Computed values

r2SCAN gives CuRuW$_{2}$ (space group Cmmm, No. 65) (at the lattice parameters of W$_{2}$RuPt) an electron-phonon resistivity at 300 K of 19.7 μΩ-cm.
r2SCAN gives InTaS$_{2}$ (space group P-6m2, No. 187) (uniaxially strained by -1.2% along [0001]) an electron-phonon resistivity at 300 K of 49.0 μΩ-cm.
r2SCAN predicts that GaAlSc (space group Cmcm, No. 63) (at the lattice parameters of ScAlSi) has an electron-phonon resistivity at 300 K of 20.8 μΩ-cm.
PBEsol gives Cu$_{4}$NiZr (space group F-43m, No. 216) an electron-phonon resistivity at 300 K of 25.1 μΩ-cm.
r2SCAN gives NiIrMo$_{2}$ (space group I4/mmm, No. 139) an electron-phonon resistivity at 300 K of 27.9 μΩ-cm.
r2SCAN predicts that PdBaP (space group P6$_{3}$/mmc, No. 194) (at the lattice parameters of BaCuP) has an electron-phonon resistivity at 300 K of 31.1 μΩ-cm.
PBEsol predicts that CuNb$_{2}$ (space group P4/nmm, No. 129) has an electron-phonon resistivity at 300 K of 25.3 μΩ-cm.
PBEsol predicts that InCu$_{5}$ (space group P-62m, No. 189) has an electron-phonon resistivity at 300 K of 4.3 μΩ-cm.
r2SCAN predicts that LuZnAl (space group Imma) has an electron-phonon resistivity at 300 K of 17.3 μΩ-cm.
PBEsol gives IrB (space group Cmcm, No. 63) (at the lattice parameters of NiB) an electron-phonon resistivity at 300 K of 23.6 μΩ-cm.
r2SCAN gives Ir$_{2}$RhNb (space group P4/mmm, No. 123) an electron-phonon resistivity at 300 K of 8.0 μΩ-cm.
PBEsol gives Nb3Mo4 (space group R-3m) an electron-phonon resistivity at 300 K of 5.0 μΩ-cm.
r2SCAN predicts that W4Nb2C3Si3 (space group P3m1) has an electron-phonon resistivity at 300 K of 106.1 μΩ-cm.
r2SCAN predicts that Zr$_{3}$CdN (space group Pmmm, No. 47) (at the lattice parameters of MgZr$_{3}$N) has an electron-phonon resistivity at 300 K of 42.2 μΩ-cm.
Experimentally, VB (Cmcm) has a resistivity of 35 μΩ cm (CrB type). r2SCAN predicts that CrB-type VB has an electron-phonon resistivity at 300 K of 10.1 μΩ-cm.
r2SCAN predicts that HfV3B8 (space group P6/mmm) has an electron-phonon resistivity at 300 K of 10.7 μΩ-cm.